DFT results

We ran r2SCAN on a (011)-oriented surface of Tl$_2$Sb$_2$O(PO$_4$)$_2$ in P2$_1$/c, No. 14 (remark: perhaps lowered by a distortion) and found that its surface energy σ is 0.2 J m⁻².
We ran r2SCAN on a (0001)-oriented surface of SrHfZr$_2$N$_4$ in R3m, No. 160 and found that its surface energy σ is 1.1 J m⁻².
We ran PBEsol on the (210) surface of C15 ZrCr2 in Fd-3m (no spin) and found that its surface energy σ is 3.0 J m⁻².
We ran r2SCAN+rVV10 on a (010)-oriented surface of Cd$_5$P$_2$I$_4$ in C222, No. 21 and found that its surface energy σ is 0.2 J m⁻².
We ran r2SCAN on a (110)-oriented surface of Hf$_2$TiN$_3$ in I4/mmm, No. 139 and found that its surface energy σ is 1.6 J m⁻².
We ran r2SCAN on a (110)-oriented surface of Cu$_2$AlBSe$_4$ in I-4, No. 82 (remark: perhaps lowered by a distortion) and found that its surface energy σ is 0.8 J m⁻².
When a (110)-oriented surface of Fe$_2$NiSi in Fm-3m, No. 225 is calculated with r2SCAN, the surface energy σ is 1.3 J m⁻².
When the (10-10) surface of Hf4SeS3 in P-6m2 is calculated with r2SCAN, the surface energy σ is 1.6 J m⁻².
We ran PBEsol on the (111) surface of PtHg2 in P4/mmm and found that its surface energy σ is 0.8 J m⁻².
When the (113) surface of ScHf4MoTc2O in P4/mmm is calculated with r2SCAN (remark: perhaps lowered by a distortion), the surface energy σ is 2.5 J m⁻².
We ran r2SCAN on the (001) surface of Ni2GaO4 in Pmma and found that its surface energy σ is 1.5 J m⁻².
We ran r2SCAN on a (221)-oriented surface of Mo$_3$B$_2$ in P4/mbm, No. 127 and found that its surface energy σ is 3.1 J m⁻².
When a (0001)-oriented surface of ZnMoN$_2$ in P6$_3$mc, No. 186 (same facet, different termination) is calculated with r2SCAN (remark: may be polar), the surface energy σ is 2.2 J m⁻².
When a (100)-oriented surface of RhTe$_3$ in P2$_1$/c, No. 14 is calculated with r2SCAN+rVV10 (remark: may be polar), the surface energy σ is 0.7 J m⁻².
We ran r2SCAN on the (11-1) surface of Ra2TiO4 in P21/c and found that its surface energy σ is 0.7 J m⁻².
We ran PBEsol on a (01-15)-oriented surface of InHf$_6$N$_4$ in R-3m, No. 166 and found that its surface energy σ is 2.0 J m⁻².